First-principles data

| Compound | Symmetry | System | Method | Remark | Substitution energy [eV] |
|---|---|---|---|---|---|
| ordered Mg₀.₇₅Zn₀.₂₅O | P4̄3m | phosphorus incorporated on the oxygen sublattice, sublattice concentration 1/16 | N12 | - | 7.02 |
| Ga3Al4P6As | Cm | Si substituting for Ga (site 1 of 3), 1 in 9 | r2SCAN+rVV10 | - | 1.65 |
| ordered In₀.₅Al₁.₅NP | Pm | silicon incorporated on the indium sublattice, sublattice concentration 1/4 | PET-OMat-S (machine-learned potential) | - | -1.25 |
| Hf₂PSe₂ | R3̄m | molybdenum incorporated on the hafnium sublattice, sublattice concentration 1/14 | r²SCAN | doubtful: it includes the strain energy of another functional's geometry | 2.57 |
| FePd₇ intermetallic | Fm3̄m | ruthenium incorporated on the iron sublattice, sublattice concentration 1/4 | MACE-MPA-0 (machine-learned potential) | - | 1.17 |
| SrFe₂PAs | I4mm | gallium incorporated on the arsenic sublattice, sublattice concentration 1/5 | r²SCAN | - | 1.52 |
| ZrTi₂VN₄ (zirconium titanium vanadium nitride) | R3̄m | carbon incorporated on the nitrogen sublattice (next to 3 Ti and 3 Zr), sublattice concentration 1/16 | GGA-PBEsol | - | 1.83 |
| ZrMoSe3Te | P3m1 | Sb substituting for Se (site 2 of 3), 1 in 12 | SCAN+rVV10 | doubtful: it includes the strain energy of another functional's geometry | 1.60 |
| CoAl₄ intermetallic | I4/mmm | gallium incorporated on the aluminum sublattice (12-fold site), sublattice concentration 1/36 | GGA-PBEsol | - | 0.01 |
| Ag₄Zn₅ intermetallic | I4/mmm | gold incorporated on the zinc sublattice (next to 4 Ag and 8 Zn), sublattice concentration 1/15 | AM05 | doubtful: it includes the strain energy of another functional's geometry | -0.16 |
| FeIrO₄ (iron iridium oxide) | I4₁md | cobalt incorporated on the iron sublattice, sublattice concentration 1/4 | GGA-PBEsol | - | 0.76 |
| V5Mn6Ga | C2/m | Cr substituting for V (site 2 of 3), 1 in 10 | r2SCAN+rVV10 | doubtful: it includes the strain energy of another functional's geometry | 1.91 |
| Ba2LaHfO6 | C2/m | Nb substituting for Hf, 1 in 4 | GGA-PBEsol | - | -0.70 |
| SrMg₆Ga₂ intermetallic | P4/mmm | aluminum incorporated on the magnesium sublattice (site 1 of 3), sublattice concentration 1/24 | vdW-DF-cx | doubtful: it includes the strain energy of another functional's geometry | 0.00 |
| LiBa5Nb4O15 | R-3m | Sb substituting for Nb (3-fold site), 1 in 4 | GGA-PBEsol | - | 5.04 |
| VPd₅As (vanadium palladium arsenide) | P4/mmm | zinc incorporated on the palladium sublattice (11-fold site), sublattice concentration 1/20 | r2SCAN+D3(BJ)-ATM | doubtful: it includes the strain energy of another functional's geometry | 0.66 |